{"compound": "Ga2VTa", "space_group": "No. 6", "method": "HSE06 hybrid DFT", "remark": "doubtful: the cell and its end members may not have kept one structure", "mixing energy relative to TaGa and VGa in the Cmcm structure [meV per atom]": 108.7}